Calculated properties

At the SevenNet-l3i5 (machine-learned potential) level, AsMg14Si in Amm2 shows a formation energy of 0.01 eV/atom.
According to DFT-PBEsol, Mg3ZnO4 in P4/mmm has a formation energy of -2.42 eV/atom.
At the r²SCAN+rVV10 level, BrLuPSn in R3m (remark: doubtful: it includes the strain energy of another functional's geometry) shows a formation energy of -1.00 eV/atom.
At the WC level, Zr2InC MAX phase in P63/mmc shows a formation energy of -0.81 eV/atom.
At the DFT (LDA) level, B6N5P in R32 (remark: doubtful: it includes the strain energy of another functional's geometry) shows a formation energy of -1.05 eV/atom.
When CNb (cubic, Fm-3m) is measured, the formation enthalpy is -138.1 kJ/mol (298 K). According to DFT-r2SCAN, CNb in P6_3mc (remark: doubtful) has a formation energy of -0.17 eV/atom.
At the RPBE level, HfO6Pb2Sn in P4mm (remark: doubtful: it includes the strain energy of another functional's geometry) shows a formation energy of -1.89 eV/atom.
According to SevenNet-l3i5 (machine-learned potential), HfN5Ti3V in R3m has a formation energy of -1.60 eV/atom.
According to rVV10, GeGa3SbSe7 in P3m1 has a formation energy of -0.34 eV/atom.
According to DFT-PBE, As6GaIn5 in Cm has a formation energy of -0.25 eV/atom.
According to PET-OMat-S (machine-learned potential), MgLiN in F-43m has a formation energy of -0.69 eV/atom.
At the MS2 level, Nb6AlP in Pm-3 (remark: doubtful: it includes the strain energy of another functional's geometry) shows a formation energy of -0.33 eV/atom.
At the DFT-PBE level, In2PSb in P-4m2 shows a formation energy of -0.13 eV/atom.
According to DFT-PBEsol, Ba2O6TiZr in Fm-3m has a formation energy of -3.29 eV/atom.
According to DFT-PBE, AgRu3S3 in P6_3/m (remark: doubtful: it includes the strain energy of another functional's geometry) has a formation energy of 0.00 eV/atom.
According to DFT-PBE, AgCuRu2 in Pmmm (remark: doubtful: it includes the strain energy of another functional's geometry) has a formation energy of 0.56 eV/atom.